[DFT (PBEsol)] chromium germanide Cr3Ge (No. 221), -2.25% equibiaxial strain in (111): Fermi velocity averaged over the Fermi surface = 2.331 10⁵ m/s, energy relative to the unstrained structure = 12.49 meV atom⁻¹, average in-plane normal stress (+ tensile, − compressive) = -7.046 GPa
[SCAN] scandium gallium aluminum nitride ScGa2Al2N5 (No. 160): conduction-band effective mass = 0.25 m_0
[GFN1-xTB (tight binding)] SnSi4Ge5 (I-4): lowest ω_opt(Γ) (< 0 if imaginary) = 72.38 cm⁻¹
[RPBE+SOC] NaMoS3 (Pm-3m): near-Fermi-level density of states (DOS, window half-width ≈ 0.2 eV) = 0.521 states/eV per atom
[EAM (force field)] intermetallic TaMoCo4Ni2 (No. 38), +0.8% equibiaxial strain in (010): average volume per atom = 12.2 Å3/atom
[PBEsol+D3(BJ)] bismuth oxyselenide (Bi2O2Se) (No. 139) (remark: without LO-TO splitting): highest phonon wavenumber at q = 0 (without LO–TO splitting) = 464 cm⁻¹
[DFT (PBE)] lead tin selenide Pb2SnSe3 (No. 164), lattice fixed to that of Pb2SnS3 (remark: doubtful): elastic tensor component C44 = 61.17 GPa, Voigt-Reuss-Hill Poisson ratio ν_VRH = 0.298, polycrystalline longitudinal elastic wave velocity v_l = 3.809 km s⁻¹, transverse wave speed c_T in a polycrystalline solid = 2.044 km s⁻¹, Θ_D (elastic) = 228.2 K
[r2SCAN meta-GGA] CdPbSSe (No. 25): average volume per atom = 32.1 Å3/atom
[DFT (PBEsol)] intermetallic ThGa2 (No. 141), +0.8% equibiaxial strain in (001) (remark: without LO-TO splitting): highest phonon wavenumber at q = 0 (without LO–TO splitting) = 268 cm⁻¹
[DFT (PBE)] Y2CrB6C4 (Pbam): E_form = -0.01 eV atom⁻¹
[DFT-LDA] indium gallium aluminum oxide In2GaAlO6 (No. 187), uniaxial strain ε = +1.6% along [0001]: conduction-band effective mass = 0.21 m_0
[DFT (PBEsol)] Cs4KF5 (C2/m): E_form = -2.95 eV atom⁻¹